First-principles data

crystal  symmetry  system  theory  remark  b(⁹¹Zr) (axial hf coupling, A∥ = a + 2b) [MHz]
monoclinic ZrO2  P21/c  Nb on Zr's site next to Sr on Zr's site, charge 0, spin 1/2, about C1 symmetry, nucleus: Zr with 7 O at 2.03 to 2.48 Å, 2.04 Å from the atom with the most spin  HSE06  this charge is never the stable one; the isotropic part lacks core polarization  0.79